Calculated properties

When the reaction O-H* + O-AlCl2* → (O)2AlCl* + HCl (later ligand exchange; following O-H* + AlCl3 → O-AlCl2* + HCl; the grafted Al is bonded to one O and two OH of the surface) on amorphous Ta2O5 with 4.7 OH per nm² (1.27 nm² cell) is calculated with transition-state theory on HSE06-D3(BJ)//r2SCAN+rVV10 (remark: r2SCAN+rVV10 missed its lab check on barriers; one patch of a glass that a learned potential made; the products lie above the transition state), the log10 of the rate constant in s⁻¹ at 100 °C is -0.7, the log10 of the rate constant in s⁻¹ at 200 °C is 2.2, the log10 of the rate constant in s⁻¹ at 300 °C is 4.1 and the log10 of the rate constant in s⁻¹ at 400 °C is 5.5.
When a surface Hf atom (bonded to 6 O, and to N of the adsorbate; 0.9 Å below the adsorbate-free surface's top heavy atom; one of 3 alike) beside the adsorbed product of the step Sn(NMe2)4 → Sn(NMe2)3* + NMe2* on pristine monoclinic HfO2(-111) (adsorbed at an areal density of 0.76/nm²) is calculated with PBEsol ΔSCF on r2SCAN+rVV10 geometries (remark: its lab check passed, but had no case like this; the product may have lower forms; less sure for a transition metal in a compound), the Hf 4f7/2 CLS relative to the substrate component is 0.02 eV.
We ran r2SCAN+rVV10 on the reaction Si-O + HF → Si-F + H-O of one molecule with one Si-O bond in amorphous La2Si2O7 network (at one 1.61 Å bond between the attacked Si (bonded to 4 O) and the leaving O (bonded to 1 Si and 2 La, at 121° and 125° to the bond), selected for its low transition state) (remark: this method missed its lab check on reaction energies; a learned potential made the glass; other bonds change too; the search is unsure in glasses with a metal; the attacked bond doesn't fully break) and found that its ΔGr (T = 25 °C, pi = 1 bar for every gas) is -0.15 eV, its ΔGr (T = 400 °C, pi = 1 bar for every gas) is 0.42 eV and its ΔGr (T = 900 °C, pi = 1 bar for every gas) is 1.15 eV.
We ran DLPNO-CCSD(T)/CBS//B3LYP-D4 plus ωB97M-V/SMD solvation on the aqueous SiF3-NHCH3 + HF + H3O⁺ reaction (Si–N cleavage, SiCN cluster model) (reactants plus 3 explicit H2O, preformed etchant complex conc. 1 M, associative mechanism) (remark: this method missed its lab check; the change with temperature is unreliable; ωB97M-V's Si-N barriers are far below those from measured etch rates) and found that its log10(k_Eyring/s⁻¹) per bond at 80 °C with 1 mol/L pre-associated etchant is 1.6.
When a Hf atom (bonded to 6 C and 2 Cl, and to 2 O of the surface) of intact adsorbed HfCp2Cl2 on hydroxylated m-ZrO2(-111) at a bridging OH coverage of 4.5 nm⁻² (adsorbed at an areal density of 0.75/nm²) is calculated with HSE06 ΔSCF on r2SCAN+rVV10 geometries (remark: its lab check passed, but had no case like this; partly dissociated, with a bond stretched by over 18%; its calibration, in a metal, may not carry over; at best metastable, as a reacted form is lower; a bond of the surface opens; less sure for a transition metal in a compound), the binding energy Eb of the hafnium 4f7/2 level with respect to the vacuum level of the surface without adsorbates (calibrated to one measured line) is 21.18 eV.
We ran r2SCAN on a defect pair of hydrogen at an interstitial site and vanadium at the silicon position in 4H-silicon carbide (at the h site of Si, total magnetic moment 2 μ_B for q = 0 and 1 μ_B for q = -1, metastable configuration for q = 0) (remark: a lower electronic state was found; the carrier moves to other atoms on the way, and a lower barrier may exist; one vibration describes it poorly; from an extrapolated curve; such barriers missed their lab check, and real ones can be far lower) and found that its Eb (Marcus), hole capture, q = -1 is 0.00 eV.
We ran r2SCAN on Sr-doped polar orthorhombic Hf0.5Zr0.5O2 (Pca2₁) with Sr on 3.12% of cation sites and charge-compensating vacancies on 1.56% of O sites ((111) thin film, in-plane biaxial strain 0%, one Zr16Hf15SrO63 quasirandom supercell, homogeneous ferroelectric switching along the Pbcm path in which O²⁻ penetrates the cation planes) (remark: not checked against measurements) and found that its polarisation switching barrier is 158.1 meV per formula unit, its energy difference between the reversed and initial states at fixed dopant positions is 0.8 meV per formula unit and its c-axis spontaneous polarization, half the polarization change on switching is 66.4 μC/cm2.
When monolayer puckered GeSe (free-standing) containing S_Se is calculated with HSE06 (remark: not checked against measurements), the ΔHf of the neutral defect vs. α-S and solid Se is -0.06 eV.
We ran r2SCAN on r2SCAN+rVV10 geometries on an O atom (bonded to C, and to Ga of the surface) of intact adsorbed HCOOH on clean In0.5Ga0.5As(110) surface (adsorbed at an areal density of 0.69/nm²) (remark: the alloy is an ordered stand-in; less sure, as electrons probably drifted into a level that the hole pulls down) and found that its QTAIM charge of O in the presence of the core hole, including the hole's charge is -0.75 e and its ΔN_Bader of the adsorbate (core-hole state minus ground state, overestimates charge transfer) is 0.41.
When an O atom (of a hydroxyl; neighbours Ga at 1.91 Å (which has 5 O), Zn at 1.91 Å (4 O); H at 0.977 Å; 0.98 Å from the defect) at interstitial H (charge -1; as a hydroxyl; nearest metals Ga at 2.3 Å, Zn at 2.4 Å, Ga at 2.6 Å, Ga at 3.1 Å and Zn at 3.2 Å) in a-GaZnO (Ga:Zn = 5:1) is calculated with LAK ΔSCF on r2SCAN geometries (remark: a learned potential made the glass; metals trap two of the electrons; without the cell's charged background, about 0.2 eV higher per unit of positive charge), the O 1s core-level shift (CLS) from the mean O binding energy in the pristine film is 0.96 eV.
When Mo replacing Co at the coincident-site interface formed by Si-terminated CoSi2(111) and N-terminated WC-type TaN(0001) (areal solute density 1/0.86 nm⁻², commensurate 7:12 surface cells, θ = 10.9°, ε(TaN) = -2.2%, -2.2%) is calculated with RPBE (remark: the same calculation in r2SCAN missed its lab check; an idealized interface, with no sites tried inside the TaN; a lower structure may exist; the clean interface may be only metastable; the conductor would break within itself first; the fracture surfaces are metastable), the Rice-Wang strengthening energy per solute atom (positive = strengthening, negative = embrittling), solute remaining on the CoSi2 surface is 1.57 eV.
When an O atom (bonded to 3 In; 2.85 Å from the defect) at an O vacancy holding one H (charge +1; as H on metal; the missing O was bonded to 4 In; nearest metals In at 2.0 Å, In at 2.3 Å, In at 2.5 Å, In at 2.9 Å and Zn at 3.4 Å) in a-InZnO (In:Zn = 5:1) is calculated with r2SCAN (remark: not checked against measurements; a learned potential made the glass; without the cell's charged background, about 0.2 eV higher per unit of positive charge; with the core hole its sign may differ), the O 1s binding energy shift without final-state effects, relative to the O average in the defect-free film is -0.30 eV and the initial-state O 1s core-level binding energy shift relative to the same atom in the defect-free structure is 0.05 eV.